DFT results

Crystal; Space group; Method; Calculated band gap by HISS [eV]; Calculated excess of the least direct gap over the band gap by HISS [eV]
half-Heusler TiPdSn; F-43m; HISS; 0.68; 1.03
As₃S₆I; P1̄; HISS; 2.77; 0.00